Computed values

Task: estimate the PBE result for Mn2AlB2 MAB phase (Cmmm).
Answer: formation energy per atom -0.48 eV per atom

Task: estimate the rVV10 result for ScGe2GaS5 (P3m1).
Answer: formation energy per atom -0.88 eV per atom

Q: What does RPBE give for ThCr2Si2-type LaCo2P2 (remark: doubtful: it includes the strain energy of another functional's geometry)?
A: The formation energy per atom is -0.91 eV per atom.

Q: What does PET-MAD-S 1.6 (machine-learned potential) give for TaNbCN (R-3m) (R-3m-type order, 38% pairs of dissimilar atoms)?
A: The formation energy per atom is -0.98 eV per atom.

Task: estimate the r2SCAN result for Na2SrCdSb2 (Pmc2_1).
Answer: formation energy per atom -0.77 eV per atom

Task: estimate the LDA result for TaRuO4 (Cmmm).
Answer: formation energy per atom -2.28 eV per atom

Task: estimate the PET-OMat-S (machine-learned potential) result for ErRePt4 (F-43m).
Answer: formation energy per atom -0.22 eV per atom

Task: estimate the PBE result for cubic PbHfO3 (Pm-3m) (started as Pm-3m) (remark: doubtful: it includes the strain energy of another functional's geometry).
Answer: formation energy per atom -2.45 eV per atom

Task: estimate the PBE result for Ni4GeSi3 (P2_1/m).
Answer: formation energy per atom -0.42 eV per atom

Q: What does PBEsol give for Mn2SeTe (P3m1) (remark: not the ground state)?
A: The formation energy per atom is 0.08 eV per atom.

Q: What does PBE give for HfTeO4 (Cmmm)?
A: The formation energy per atom is -2.15 eV per atom.

Task: estimate the r2SCAN result for MgCdHf2O6 (R3) (remark: doubtful: it includes the strain energy of another functional's geometry).
Answer: formation energy per atom -3.16 eV per atom

Task: estimate the AM05 result for La2YLuO6 (P3m1).
Answer: formation energy per atom -3.41 eV per atom

Q: What does PBEsol give for beta-HgS (F-43m)?
A: The formation energy per atom is -0.18 eV per atom.
In the lab, HgS (F-43m) shows a formation enthalpy of -54.01 kJ/mol (black, 298 K).

Q: What does rev-vdW-DF2 give for MoReSe4 (P-6m2)?
A: The formation energy per atom is -0.38 eV per atom.

Task: estimate the LDA result for SnGeO2 (Cmc21) (remark: doubtful: it includes the strain energy of another functional's geometry).
Answer: formation energy per atom -1.31 eV per atom

Task: estimate the r2SCAN result for RhCu5Al2 (R-3m).
Answer: formation energy per atom -0.25 eV per atom

Q: What does MS2 give for RbNaH2O2 (Pm) (remark: doubtful: it includes the strain energy of another functional's geometry)?
A: The formation energy per atom is -1.24 eV per atom.

Task: estimate the PBEsol result for Hf5GaSn3 (P6_3/mcm).
Answer: formation energy per atom -0.56 eV per atom

Task: estimate the r2SCAN result for VNbC2 (R-3m) (remark: doubtful: it includes the strain energy of another functional's geometry).
Answer: formation energy per atom -0.60 eV per atom

Task: estimate the r2SCAN result for TiVO4 (I-4m2) (initial space group I-4m2) (remark: doubtful: it includes the strain energy of another functional's geometry).
Answer: formation energy per atom -2.92 eV per atom

Task: estimate the PBEsol result for TaTi3Zn2Si2 (Cmme).
Answer: formation energy per atom -0.39 eV per atom

Q: What does PET-OMat-S (machine-learned potential) give for TaNbSi2C4 (P3m1) (P3m1-type order, 10% pairs of dissimilar atoms)?
A: The formation energy per atom is 0.03 eV per atom.

Task: estimate the PET-OMat-S (machine-learned potential) result for ZrTa (Pm-3m).
Answer: formation energy per atom 0.20 eV per atom

Task: estimate the PBE result for Co4NiSi10 (I4/m) (remark: doubtful: it includes the strain energy of another functional's geometry).
Answer: formation energy per atom -0.38 eV per atom

Task: estimate the PBE result for Ti4Co5Ni (P4/mmm) (remark: doubtful: it includes the strain energy of another functional's geometry).
Answer: formation energy per atom -0.29 eV per atom

Task: estimate the RPBE result for AgInSn2 (C2/m) (remark: doubtful: it includes the strain energy of another functional's geometry).
Answer: formation energy per atom 0.08 eV per atom

Task: estimate the PBEsol+D3(BJ) result for BaSrO2 (P4/mmm).
Answer: formation energy per atom -2.74 eV per atom

Q: What does PBEsol give for Hf2TiVO8 (Cmm2)?
A: The formation energy per atom is -3.16 eV per atom.

Task: estimate the RPBE+D3 result for Zn2Ge2Se3Te3 (Cm) (remark: doubtful: it includes the strain energy of another functional's geometry).
Answer: formation energy per atom -0.15 eV per atom

Q: What does PBEsol give for LaGe2TaO6 (C2/m)?
A: The formation energy per atom is -2.28 eV per atom.

Task: estimate the r2SCAN result for HgBe7Te8 (Pm).
Answer: formation energy per atom -0.39 eV per atom